Calculated properties

Task: estimate the SevenNet-0 (machine-learned potential) result for orthorhombic Ba1 O6 Sr1 Zr2 (space group Amm2, #38) ((001)-plane biaxial strain: +1%).
Answer: strain energy per atom 2.630 meV per atom and mean in-plane normal stress in the tension-positive convention 2.748 GPa

Q: What does PBEsol give for rhombohedral AlF3 (+3% (0001) biaxial strain, out-of-plane dimension fixed)?
A: The strain energy per atom is 3.617 meV per atom.